First-principles data

1. cubic nickel (space group Fm-3m), in shear on (001) along [100], other stresses relaxed: DFT (PBEsol) (remark: this method missed its lab check) ideal shear strength (first peak of the true stress) 12.2 GPa, ratio of the ideal strength to the shear modulus 0.081
2. cubic indium phosphide (space group F-43m), in shear on (111) along [11-2], other stresses relaxed: r2SCAN meta-GGA (remark: this method missed its lab check) ideal shear strength (first peak of the true stress) 4.73 GPa, ratio of the ideal strength to the shear modulus 0.176
3. cubic germanium (space group Fd-3m), in shear on (110) along [1-10], other stresses relaxed: RPBE (remark: the same calculation in r2SCAN missed its lab check) ideal shear strength (first peak of the true stress) 5.62 GPa
4. gallium nitride (space group P63mc), ordered alloy with Al on 1 of 8 Ga sites, wurtzite structure, neutral Ga7AlN8 cell of symmetry P3m1, in shear on (10-10) along [-12-10], other stresses relaxed: DFT (PBEsol) (remark: not checked against measurements; earlier instabilities weren't tested) ideal shear strength (first peak of the true stress) 19.0 GPa, engineering shear strain at the peak stress 26.7 %, change in the ideal shear strength from the pure host's -0.8 %